Simulation summary

- α-cristobalite SiO2(101) with 4.9 single silanols per nm², band of the bend of OH bonded to Si (the lower in wavenumber of 2 such; one mode per cell) at the reacting site after the step O-HfCl3* + tBuOH → O-HfCl2(OtBu)* + HCl (earlier: HfCl4 binds at O-H and loses Cl as HCl), 1.6 nm² cell: rev-vdW-DF2 (remark: such values missed their lab check in r2SCAN+rVV10; the product may have lower forms) vibrational frequency in the harmonic approximation 855 cm-1